DFT results

compound & space group & case & method & result \\
\hline
intermetallic PdIn & P3̄m1, trigonal & - & DFT (PBEsol) & D(E) averaged from about 0.2 eV below to about 0.2 eV above EF 0.426 states/eV per atom \\
intermetallic Ag₂NiSn & P4/nmm, tetragonal & - & vdW-DF2 & D(E) averaged from about 0.2 eV below to about 0.2 eV above EF 0.450 states/eV per atom \\
ReMoO6 & P4/mmm & +2% biaxial strain in the (001) plane, other dimensions held & DFT (r2SCAN) & D(E) averaged from about 0.2 eV below to about 0.2 eV above EF 0.164 states/eV per atom; elastic strain energy 21.79 meV/atom; average in-plane stress (σxx + σyy)/2 (tensile > 0) 12.16 GPa \\
Hf₂Zr₂CN₃ & Imm2, orthorhombic & -2% biaxial strain in the (010) plane & DFT (PBEsol) & D(E) averaged from about 0.2 eV below to about 0.2 eV above EF 0.257 states/eV per atom; elastic strain energy 21.07 meV/atom; average in-plane stress (σxx + σyy)/2 (tensile > 0) -14.84 GPa \\
intermetallic TaW₄ & Fmmm, orthorhombic & - & DFT (PBE) & D(E) averaged from about 0.2 eV below to about 0.2 eV above EF 0.387 states/eV per atom \\
CaBAs & C2/m, monoclinic & -1.2% biaxial strain in the (001) plane & DFT (r2SCAN) & D(E) averaged from about 0.2 eV below to about 0.2 eV above EF 0.702 states/eV per atom; elastic strain energy 1.857 meV/atom; average in-plane stress (σxx + σyy)/2 (tensile > 0) -1.072 GPa \\
PtNiSi (platinum nickel silicide) & I4̄m2, tetragonal & - & DFT-LDA & D(E) averaged from about 0.2 eV below to about 0.2 eV above EF 0.508 states/eV per atom; average Fermi velocity 5.741 10⁵ m/s \\
Ba₃Hf₃Al₂N₂ (barium hafnium aluminum nitride) & P4̄m2, tetragonal & - & DFT (PBE) & D(E) averaged from about 0.2 eV below to about 0.2 eV above EF 0.678 states/eV per atom \\
IrPtSi₂ (iridium platinum silicide) & P2₁/m, monoclinic & +2% biaxial strain in the (010) plane, other dimensions held & DFT (r2SCAN) & D(E) averaged from about 0.2 eV below to about 0.2 eV above EF 0.140 states/eV per atom \\
Co₅Ge₂Si₃ & P4/mmm, tetragonal & at 6 GPa & DFT (PBEsol) & D(E) averaged from about 0.2 eV below to about 0.2 eV above EF 0.632 states/eV per atom; spin polarization around the Fermi energy -26.24 %; maximum atom-resolved spin moment 0.520 μ_B \\
hcp Ru & P63/mmc & +2% biaxial strain in the (0001) plane & DFT (r2SCAN) & D(E) averaged from about 0.2 eV below to about 0.2 eV above EF 0.799 states/eV per atom; average Fermi velocity 6.546 10⁵ m/s \\
intermetallic Ag₃Cu₃Sn₂ & Amm2, orthorhombic & -0.8% biaxial strain in the (001) plane & DFT-LDA & D(E) averaged from about 0.2 eV below to about 0.2 eV above EF 0.259 states/eV per atom \\